DFT results

DFT-LDA gives VTiNbS6 (Cm, #8) a density of states within about 0.2 eV of the Fermi level of 0.918 states/eV per atom and a largest spin moment on one atom of 0.000 μB.
MACE-MPA-0 (machine-learned potential) gives ordered Si0.5Ge0.5 (P6_3mc, #186) a volume of 22 Å³/atom.
CAM-B3LYP gives chalcopyrite AgGaTe2 (under uniaxial strain of +1% in the [110] direction) a calculated band gap of 3.4 eV. In the lab, unstrained AgGaTe2 (chalcopyrite, I-42d) shows a band gap of 1.32 eV (300 K).
HISS predicts that Pb4GeS2Se3 (R-3m, #166) (under biaxial strain of -0.5% in the (11-20) plane) has a calculated band gap of 0.8 eV.
r2SCAN meta-GGA gives ordered In0.625Ga0.375As0.625Sb0.375 (R3m, #160) ((0001)-plane biaxial strain: +2.4%, cell clamped out of plane) a calculated band gap of 0.0 eV.
r2SCAN meta-GGA predicts that TaCrW2C3 (R3m, #160) (pressure: 9 GPa) has a density of states within about 0.2 eV of the Fermi level of 0.496 states/eV per atom.
Tersoff (force field) gives SiC (P3m1, #156) (+1.5% shear deformation between [11-20] and [0001]) an energy relative to the unstrained cell of 1.161 meV/atom and a shear stress of 2.394 GPa.
GGA-PBEsol gives ZrTaRu2 (P4/mmm, #123) (under uniaxial strain of -1.2% in the [100] direction) a volume of 16 Å³/atom.
MACE-MPA-0 (machine-learned potential) predicts that AgAuGa2Se8 (P-1) has a bulk modulus of 34 GPa.
r2SCAN meta-GGA gives Hg4SSe2Te (Pmm2) (at 2 GPa) a lattice constant a of 4.345 Å, a lattice constant b of 8.689 Å, a lattice constant c of 6.136 Å, a density of 8.028 g/cm³, a mean distance to the nearest neighbour of 2.614 Å and a mean distance from the Hg site to its 4 nearest neighbours of 2.664 Å.
GGA-PBEsol predicts that NpPd2Ge2 (I4/mmm, #139) has a volume of 18 Å³/atom.
PET-OMat-S (machine-learned potential) gives Cu2SnSb (P-6m2, #187) a formation energy of 0.0 eV/atom.